Calculated properties

* iPr-dad adsorbed on Al-terminated NiAl(100), iPr-dad: 1,4-diisopropyl-1,4-diazabutadiene: detailed balance with unit sticking on optB88-vdW//rev-vdW-DF2 (remark: the same calculation in rev-vdW-DF2 missed its lab check on binding energies) log10(k_des/s⁻¹) at 200 °C -26.1, log10(k_des/s⁻¹) at 300 °C -18.0, log10(k_des/s⁻¹) at 400 °C -12.4
* GeSe in non-crystalline form, reaction Ge-Ge + HF → Ge-F + H-Ge of one molecule with one Ge-Ge bond, one typical site, d(Ge–Ge) = 2.53 Å, attacked Ge bound to 2 Se + 2 Ge, leaving Ge to 2 Se + 2 Ge, ∠(attacked–leaving–neighbor) = 95°, 108°, 139°: transition-state theory on r2SCAN+rVV10 (remark: not checked against measurements; a learned potential made the glass; may be several orders of magnitude too high; no tunnelling or back reaction) log₁₀ k (k in s⁻¹, from the reactant complex, 25 °C) -16.8, base-10 logarithm of the per-bond reaction rate in s⁻¹ under equilibrium with the gas phase (p = 1 bar, T = 25 °C) -19.2
* trigonal divanadium nitride (P-31m), vacancy-mediated gold diffusion, occupying the V lattice site, associated with a missing V atom: r2SCAN Bader atomic charge of gold in the transition-state configuration -0.70 e, magnetic moment of Au at the transition state 0.01 μ_B, defect relaxation volume in the saddle-point configuration 7.6 Å³, d_min(Au-N) at the TS 2.15 Å, d_min(Au-V) at the TS 2.59 Å
* gas-phase dissociation GaMe3(NHMe2) → GaMe2(NHMe2) + CH3: CCSD(T)//ωB97X-D3(BJ) (remark: not checked against measurements) energy required to break the bond at T = 0 K 3.39 eV
* 3C-silicon carbide, zinc dopant on a silicon site, 3C polytype, charge 0, spin 1, about C3v symmetry, nucleus: Zn with 4 C at 1.96 to 2.09 Å, part of the defect, 2.08 Å from the atom with the most spin: HSE06 CQ(⁶⁷Zn) -43.9 MHz, electric field gradient asymmetry parameter 0.00, site spin magnetisation (Voronoi-cell integration) 0.154 electrons, PAW-sphere s spin population of the atom -0.017 electrons, p-projected spin magnetization within the atom's PAW sphere 0.107 electrons, d-projected spin magnetization within the atom's PAW sphere 0.060 electrons
* gaseous AlMe(SiMe3), name: methyl(trimethylsilyl)aluminium: binary-encounter-Bethe (BEB) theory on G0W0 levels//ωB97X-D3(BJ) (remark: this method missed its lab check) maximum total electron-impact ionization cross section 21.0 Å²
* amorphous In-Ga-Zn oxide (In:Ga:Zn = 5:1:3), In atom (bonded to 5 O; to 6 O without the defect; 3.86 Å from the defect) at an O vacancy (charge +2; the missing O was bonded to 2 In and 2 Zn; nearest metals In at 2.1 Å, Zn at 2.4 Å, In at 2.6 Å, Zn at 2.8 Å and Zn at 2.8 Å): r2SCAN (remark: such values missed their lab check, which had only other elements; a learned potential made the glass; includes a lasting rearrangement of the glass) ¹¹⁵In quadrupolar coupling constant C_Q 191 MHz, quadrupolar asymmetry parameter ηQ 0.14
* am-In2O3, O atom (bonded to 4 In at 2.08 to 2.38 Å), quenched, defect-free, sample ID 5: r2SCAN (remark: such values missed their lab check; a learned potential made the glass) ¹⁷O C_Q 1.86 MHz, quadrupolar asymmetry parameter ηQ 0.50
* Si0.5Ge0.5(100)-(2×1) with one Cl per dimer atom, etch step (*Ge)2(*GeCl)SiCl + Cl(g) → (*Ge)2SiCl2 + *GeCl• (Cl• breaking the Si-Ge dimer bond, from the Si side), site with one Si atom initially bonded to one Cl (2.04 Å) and three Ge (2.38, 2.39, 2.46 Å), 1.22 nm² surface cell: r2SCAN+rVV10 (remark: this method missed its lab check on barriers; its electronic state is in doubt; one random arrangement of the alloy; semilocal DFT tends to lower or remove radicals' barriers) activation barrier relative to the initial state 0.02 eV, reverse barrier 0.32 eV
* the reaction N2H4* → NH2NH* + H* on Ru(10-15) precovered with 2.4 Me-amd per nm², 1.69 nm² cell, Me-amd: N,N'-dimethylacetamidinate: r2SCAN+rVV10//rev-vdW-DF2 (remark: the same calculation in rev-vdW-DF2 missed its lab check on clean surfaces' barriers; the barrier may be too high, as the path starts above the reactants' lowest state; the clean surface's cell may differ in width) transition-state energy relative to that on the clean surface, both referenced to the gas phase 0.75 eV
* zircon-type ZrSiO4, nickel dopant on a silicon site: r2SCAN (remark: this charge state isn't settled) Bader charge of the Ni atom in charge state +2 1.59 e, Bader charge of the Ni atom in charge state +1 1.59 e, Bader charge of the Ni atom in charge state 0 1.55 e
* wurtzite aluminum nitride (P63mc), interstitial oxygen atom, μ_tot(q = -1) = 1 μB, μ_tot(q = -2) = 0 μB, q = -1 in a metastable atomic configuration: DD-r2SCAN (remark: one charge is never the lowest (negative U)) mass-weighted structural difference ΔQ = (Σ mi ΔR_i²)^½ between charge states -1 and -2 2.42 amu^½ Å, largest atomic displacement between the -1 and -2 charge states 0.35 Å
* thermal ALD of CuAl on Al/Cu-terminated η2-CuAl(001) (axes b < c < a) from [CuI]3, then AlH(CH3)2, doses: 10 Pa for 2 s then 100 Pa for 10 s, with 5 s purges: a mean-field microkinetic model on rev-vdW-DF2 (worse than guessing on published processes) (remark: this model missed its lab check; growth may be false or begin too cold, as the functionals may put it too far downhill; growth from the precursor alone may be false; unlimited, CVD-like growth from an endless supply of gas, off the film's composition; the amount may depend on the film's assumed reach; the co-reactant alone keeps depositing its own metal) net Al GPC at 200 °C 20000 atoms/nm², net Cu GPC at 200 °C 380 atoms/nm²
* amorphous InGaZnO4 containing an O_i defect, mean over 3 sites with 1 Ga + 2 Zn around the defect's anion: HSE06 (remark: a learned potential made the glass; not checked against measurements; it may sooner change its charge at some sites; a lower hop is often missed) lowest single-hop barrier (charge -2, the spare oxide ion moves on) 1.06 eV
* perovskite SrTiO3 with 2 Ba for Sr and 2 Hf for Ti in 8 formula units, one quasi-random cell, stress-free, space group Cc: r2SCAN+rVV10 (remark: not checked against measurements) mean distance between hafnium and its coordinating neighbours 2.055 Å, shortest nearest-neighbour bond length at Hf sites 2.020 Å, effective number of neighbours coordinating hafnium 6, largest deviation of Hf from its ideal lattice site 0.03 Å, largest deviation of O from its ideal lattice site 0.37 Å
* decomposition of surface-bound Rh(CH2CHCH2)(CO)2 to surface-bound Rh(CH2CHCH)(CO)2 and H on Si-terminated MnP-type RhSi(011) (b < a < c) bearing a Rh precoverage of 20.2 per nm², A = 1.58 nm²: rev-vdW-DF2 (remark: this method missed its lab check on clean surfaces' barriers; an adsorbed state may be short-lived; it may split as it lands; the barrier may be too high, as the path starts above the reactants' lowest state) reaction barrier measured from the adsorbed reactant 0.90 eV
* O-vacancy defect near the interface between GeO2 and Ge(001), 2.1 Å into the amorphous GeO2 from interface 1, total charge 0, reaction: Ge-Ge + HF → Ge-F + H-Ge: RPBE (remark: one path at one site in one model; the reactants have a lower arrangement; not checked against measurements) IS energy referenced to the separated reactants, neutral site and gas-phase HF 0.35 eV
* gaseous RuF(NH2), name: amidofluororuthenium: binary-encounter-Bethe (BEB) theory on G0W0 levels//ωB97X-D3(BJ) (remark: not checked against measurements) total EI cross section (10 eV) 0.137 Å², total EI cross section (12 eV) 0.636 Å², total EI cross section (15 eV) 1.79 Å², total EI cross section (20 eV) 3.89 Å², total EI cross section (30 eV) 6.74 Å², total EI cross section (50 eV) 9.18 Å²
* amorphous Ga-Zn-O with Ga:Zn = 2:1, O atom (bonded to 3 Ga; 2.89 Å from the defect) at an O vacancy (charge +2; the missing O was bonded to 2 Ga and 1 Zn; nearest metals Zn at 2.4 Å, Ga at 2.5 Å, Ga at 2.8 Å, Ga at 2.9 Å and Zn at 3.3 Å): r2SCAN (remark: not checked against measurements; a learned potential made the glass; without the cell's charged background, about 0.2 eV higher per unit of positive charge; with the core hole its sign may differ) O 1s binding energy shift in the initial-state approximation, relative to the O mean in the pristine film 0.56 eV, initial-state O 1s core-level binding energy shift relative to the same atom in the defect-free structure 0.02 eV
* bare cubic TaN(100), distorted, Cl atom (bonded to Mo, and to Ta of the surface; Cl-Mo 2.44 Å, Cl-surface Ta 2.41 Å; one of 2 alike) of intact adsorbed MoCl5, coverage 0.65 per nm²: PBEsol ΔSCF on r2SCAN+rVV10 geometries (remark: its lab check passed, but had no case like this; the thin slab distorts; the surface is metastable, as it has a lower form; may be in another magnetic state; the slab is probably too thin, so it may be 0.4 eV off) binding energy of the Cl 2p3/2 photoemission line (zero at the Fermi level, calibrated using one measured line) 199.29 eV
* amorphous In-Zn oxide (In:Zn = 2:1), Zn atom (bonded to 4 O at 1.97 to 2.04 Å), defect-free, quenched sample 8: r2SCAN (remark: such values missed their lab check; a learned potential made the glass) nuclear quadrupole coupling constant C_Q of ⁶⁷Zn 30.9 MHz, quadrupolar asymmetry parameter ηQ 0.03
* beta-Si3N4 (P63/m), Tc on Si's site, net spin 2 μB at charge -5 and 1 μB at charge -6: HSE06 (remark: an unsure charge correction) transition level ε(5-/6-) measured from the VBM 5.57 eV, transition level ε(5-/6-) measured down from the CBM 0.20 eV
* aqueous oxidation of the Ge-Ge bond of GeH3-GeH3 (a cluster model of germanium) by H2O2 with F⁻, 3 additional explicit water molecules, 1 M preassociated etchant, single-step oxidation: ωB97M-V/C-PCM//B3LYP-D4 (remark: this method missed its lab check; the change with temperature is unreliable; ωB97M-V's barriers for Ge and SiGe are far above those from measured etch rates) log10(k_Eyring/s⁻¹) per bond at 80 °C with 1 mol/L pre-associated etchant -11.9
* interstitial H at the coincidence interface of tetragonal MoSi2(110) with O-terminated α-quartz SiO2(0001), 1 solute per 1.59 nm², 9:7 surface unit cell match, twist angle 19°, SiO2 strain 4.4% and 4%: r2SCAN (remark: not checked against measurements; an idealized interface, with no sites tried inside the SiO2; the partner has distorted) minimum segregation energy over all sites, referenced to an interstitial site in bulk MoSi2 (negative = attractive) -1.89 eV
* zinc-blende ZnS, niobium dopant on a zinc site: HSE06 ZPL energy for electron capture by the +2 charge state 2.64 eV, relaxation energy for electron capture in charge state +2 0.37 eV, mean phonon energy of the q → q − 1 electron-capture transition with q = +2 37 meV, lower limit on the Huang–Rhys factor for electron capture by a center of charge +2 10.1, classical NMP barrier (e⁻ capture, initial charge state +2) 3.49 eV, emission peak energy for radiative electron capture in charge state +2 2.27 eV
* rearranged form of amorphous SiO2 with F, one impact of a neutral 15 eV Ar atom, incident along the normal, aimed at a point 0.1 Å from the highest atom, which is F, on a line that passes 0.10 Å from F 0.8 Å above the top and 1.02 Å from Si 0.4 Å below the top, slab at 0 K, depths below the host's highest atom, negative above it: r2SCAN molecular dynamics (remark: the total energy wasn't well conserved; one trajectory, not a mean; a learned potential made the glass) kinetic energy of the projectile at t = 1.3 fs 15.00 eV, kinetic energy of the projectile at t = 8.9 fs 14.87 eV, kinetic energy of the projectile at t = 16.7 fs 12.97 eV, kinetic energy of the projectile at t = 24 fs 5.92 eV, kinetic energy of the projectile at t = 28.1 fs 2.44 eV, kinetic energy of the projectile at t = 69.5 fs 0.24 eV
* amorphous In-Ga oxide (In:Ga = 1:1), In atom (bonded to 6 O at 2.09 to 2.33 Å), defect-free, quenched sample 5: r2SCAN (remark: such values missed their lab check, which had only other elements; a learned potential made the glass) ¹¹⁵In quadrupolar coupling constant C_Q 177 MHz, quadrupolar asymmetry parameter ηQ 0.38
* Ge(100)-(2×1), with one H on each dimer atom, band of the antisymmetric Si-C stretch of CH3 bonded to Si (mixed with the rock of CH3 bonded to Si; 2 modes per cell) at the reacting site after the step Ge-H* + SiMe3(NMe2) → Ge-SiMe3* + HNMe2, 1.3 nm² cell: PBEsol (remark: not checked against measurements; the product may have lower forms) integrated IR absorption intensity per cell, polarised along the surface normal 0.1 km/mol
* SnSSe (S-Sn-Se from the bottom) on HfSe2 bilayer as its top layer slides from the AbC AcB into the AbC BaC stacking, sites labeled bottom to top, uppercase for anions and lowercase for cations, strained to the same lattice parameter: rev-vdW-DF2 (remark: not checked against measurements; rough, as the gap is nearly or fully closed) change in the potential step ΔV = V(vacuum above) − V(vacuum below) -134.0 mV, switchable 2D polarisation (half the magnitude of the change in vertical dipole per unit area) 0.593 pC/m
* added carbon atom in amorphous W36Si14N50, averaged over cells, excluding ZPE: PBEsol on rescaled r2SCAN geometries (remark: not checked against measurements; a cell of the glass isn't fully settled; a most stable site has a host atom moved to another place, and a lower one may have been missed; the glass itself settled at a site, which makes this unsure; a learned potential made the glass) per-atom solution energy at the ground-state site, relative to diamond 0.07 eV
* cubic Y2O3 (Ia-3), Zn on Y's site, charge 0, spin 1/2, on the Y site with 6 O at a mean 2.28 Å, about C1 symmetry, nucleus: O with 1 Zn at 2.21 Å and 3 Y at 2.26 to 2.35 Å, 3.08 Å from the atom with the most spin, mean of 2 alike: r2SCAN on HSE06 geometries (remark: a lower, rearranged state exists; in a test radical the isotropic part was over 25% off the all-electron value) isotropic hyperfine parameter a for ¹⁷O -5.03 MHz, A_dip(¹⁷O) (A∥ = A_iso + 2A_dip) -6.60 MHz
* the reaction MoO2Cl2* → MoOCl2* + O* on Si-terminated Mo3Si(110) precovered with 17.7 Mo per nm², 1.35 nm² cell: rev-vdW-DF2 (remark: this method missed its lab check on clean surfaces' barriers; the barrier may be far too high, as the path may not begin at the reactant's lowest pose; the clean surface's value is doubtful) transition-state energy relative to that on the clean surface, both referenced to the gas phase -4.66 eV